compound  space group  case  theory  result
Zr$_2$TiO$_3$  P$\bar{6}$2m, no. 189  -  r2SCAN+U  volume 12.2 Å³/atom
V$_3$MoO$_6$  R3, no. 146  -  r2SCAN+U  lowest optical vibration at Γ 205 cm⁻¹
Hf$_3$C  Immm, no. 71  -  rev-vdW-DF2  volume 18.0 Å³/atom
SrCaAuSb  P4/nmm, no. 129  -  r2SCANh  calculated least direct gap 1.17 eV; density 6.51 g/cm³; energy above competing phases 43 meV/atom
KBaSb  F$\bar{4}$3m, no. 216  -  r2SCAN  shear modulus 10 GPa; Young's modulus 26 GPa
BeTe  F-43m  temperature: 900, bands: hse06, carriers: electrons, doping: 19  AMSET without the carriers' screening of phonons (r2SCAN's bands fitted to HSE06's, with spin-orbit coupling)  mobility of electrons at 900 K by AMSET 60 cm²/(V s); mobility of electrons at 900 K by AMSET along the second-best axis 60 cm²/(V s); share of polar phonons in the pure crystal's scattering of electrons at 900 K 76 %; rate at which polar phonons scatter electrons in the pure crystal at 900 K 56.0 per ps; mobility with 10¹⁹ electrons per cm³ at 900 K by AMSET 42 cm²/(V s); conductivity with 10¹⁹ electrons per cm³ at 900 K by AMSET 67 S/cm
BaLa$_2$O$_4$  Fd$\bar{3}$m, no. 227  -  r2SCAN  volume 20.6 Å³/atom
1T-PtS$_2$  -  carriers: electrons  PBEsol, with the gap widened to HSE06's  electronic permittivity with the gap widened to HSE06's 17.4; static permittivity with the gap widened to HSE06's 18.9
ZrTi2O6  P1  -  HSE06  calculated band gap 4.37 eV
IrZn$_2$  Cmcm, no. 63  -  r2SCAN+rVV10  spin polarisation of the current, negative for the minority spin 0.00 %; root-mean-square Fermi velocity 8.39 10⁵ m/s; lowest plasma frequency of any direction 4.13 eV; resistivity times mean free path 15.4 10⁻¹⁶ Ω m²; resistivity times mean free path, along the best axis 9.3 10⁻¹⁶ Ω m²; resistivity times mean free path, along the worst axis 23.3 10⁻¹⁶ Ω m²
MgCo$_2$  Fd$\bar{3}$m, no. 227  -  r2SCAN  calculated band gap 0.00 eV
AsS$_2$  P$\bar{3}$m1, no. 164  -  rev-vdW-DF2  net moment 0.00 μB/atom